Simulation summary

Calculations on a F_O center (2-fold site) in palmierite-type Sr3P2O8 (x_F = 3.12%) with DFT-PBEsol yield a total spin moment ms of the cell of 1 μ_B and a highest spin magnetic moment among all atomic sites of 0.276 μ_B.

Calculations on a Va_B× center (site 1 of 2) in B1 N1 (P-6m2) (36-atom supercell) with optB88-vdW (remark: doubtful: the moment doesn't fit the electron count, so bands are partly filled on this k-mesh) yield a total spin moment ms of the cell of 2.749 μ_B and a highest spin magnetic moment among all atomic sites of 0.606 μ_B.

With DFT-PBE, we obtain for a neutral Ge vacancy in rutile GeO2 (P42/mnm) (24-atom cell) a total spin moment ms of the cell of 3.94 μ_B and a highest spin magnetic moment among all atomic sites of 0.507 μ_B.

Calculations on an Al_i× center in Al1 Au1 C2 N4 (C2/m) (24-atom supercell) with DFT-PBE (remark: doubtful) yield a total spin moment ms of the cell of 0.074 μ_B and a highest spin magnetic moment among all atomic sites of 0.007 μ_B.

Calculations on a neutral Zn vacancy (site 1 of 3) in CdZn3S4 (P3m1) (32-atom cell) with DFT (LDA) (remark: doubtful: the moment doesn't fit the electron count, so bands are partly filled on this k-mesh) yield a total spin moment ms of the cell of 1.596 μ_B and a highest spin magnetic moment among all atomic sites of 0.288 μ_B.

Calculations on a Te_Br center in Br1 Ga1 S1 (Pmmn) (1 out of 8) with PBE+D3(BJ) yield a total spin moment ms of the cell of 1 μ_B and a highest spin magnetic moment among all atomic sites of 0.338 μ_B.

With DFT-PBEsol, we obtain for a Va_In× center in ordered Al0.75In0.25P (P-43m) (32-atom supercell) (remark: doubtful: the moment doesn't fit the electron count, so bands are partly filled on this k-mesh) a total spin moment ms of the cell of 1.889 μ_B and a highest spin magnetic moment among all atomic sites of 0.142 μ_B.

Calculations on Au substituting for Co in TaCo2 (Fd-3m) (1 in 16) with DFT-PBEsol (remark: doubtful) yield a total spin moment ms of the cell of 2.955 μ_B.

With DFT (r2SCAN), we obtain for a F_O center (site 5 of 5) in Al2 Ge1 O7 Si1 (Cm) (x_F = 14.3%) a total spin moment ms of the cell of 1 μ_B.

With TPSS, we obtain for a Nb_Hf center in anatase HfO2 (1 out of 10) a total spin moment ms of the cell of 1 μ_B and a highest spin magnetic moment among all atomic sites of 0.786 μ_B.

Calculations on a neutral N vacancy (site 2 of 6) in ZnAl6SnN8 (Pm) (32-atom cell) with DFT-PBE (remark: doubtful) yield a total spin moment ms of the cell of 0.407 μ_B and a highest spin magnetic moment among all atomic sites of 0.037 μ_B.

With DFT-PBE, we obtain for a Si_Sb center (next to 2 Se and 4 Te) in a sheet of ordered Sb2Se0.5Te2.5 (1 out of 8) (remark: doubtful: the moment doesn't fit the electron count, so bands are partly filled on this k-mesh) a total spin moment ms of the cell of 0.694 μ_B and a highest spin magnetic moment among all atomic sites of 0.083 μ_B.